| crystal | symmetry | case | method | remark | result |
|---|---|---|---|---|---|
| orthorhombic Y₁₅IrSi₁₆ | Cmm2, #35 | - | DFT (r2SCAN) | - | computed band-gap energy 0.0 eV |
| rhombohedral Sm₃ErO₆ | R3̄, #148 | - | hybrid DFT (HSE06) | 4f levels left out | computed direct band gap 5.57 eV |
| monoclinic calcium hexaborate | P2₁/c, #14 | - | DFT (r2SCAN) | - | magnetic moment 0.0 μB per atom |
| stannite-type Cu₂HgSnSe₄ | - | Hᵢ | a hydrogen-like model (on r2SCAN's band mass) | a hydrogen-like estimate | defect donor level below the conduction band edge 0.01 eV; deepest defect level measured from the nearest band edge 0.01 eV |
| BaGeF6 | R-3m | - | a search for hops corrected in HSE06 (with a learned potential, which alone relaxed some or all structures) | - | Em(V_F) for 3D percolation (HSE06) 0.844 eV |
| rhombohedral Mg₈Sc₁₅RhO₃₂ | R3̄m, #166 | - | r2SCAN0 | - | heat of formation -3.5 eV/atom |
| orthorhombic BaLa₂Ru | Pmmn, #59 | - | DFT (r2SCAN) | the magnetic order is undecided | largest atom-resolved magnetic moment 0.12 μB; saturation magnetic polarisation Js 0.02 T; modulus of the electron spin polarization P(EF) 24 % |
| monoclinic Mg₂NbN₃ | P2₁/c, #14 | - | hybrid DFT (HSE06) | - | computed direct band gap 2.22 eV; computed band-gap energy (incl. SOC) 2.22 eV |
| cubic TiFe₇ | Im3̄m, #229 | (211) facet | DFT (r2SCAN) | - | γ_surf 2.5 J/m^2 |
| rhombohedral barium hexafluorostannate | R3̄, #148 | - | r2SCAN+rVV10 | - | magnetic moment 0.0 μB per atom |
| tetragonal La₂InTe | P4/mmm, #123 | (110) facet | DFT (r2SCAN) | - | γ_surf 0.6 J/m^2 |
| monoclinic sodium carbodiimide | C2/m, #12 | - | r2SCAN+rVV10 | - | STH level depth 1.27 eV; hole self-trapping energy 0.50 eV |
| trigonal SrZn₂As₂ | P3̄m1, #164 | - | DFT (r2SCAN) | - | heat of formation -0.8 eV/atom |
| 6H hexagonal perovskite Ba₃SrTa₂O₉ | - | - | r2SCAN+U, at the ground state's structure | - | predicted Ce³⁺ 5d level position below the host CBM 0.66 eV |
| hexagonal SmMn₆Ge₆ | P6/mmm, #191 | (0001) facet | RPBE | - | γ_surf 1.4 J/m^2 |
| orthorhombic antiperovskite Ba₃GeO | - | - | r2SCAN+rVV10 | - | D_calc 5.45 g cm⁻³; decomposition energy ΔEd (compound minus competing phases) -33 meV/atom; E_coh 4.27 eV/atom |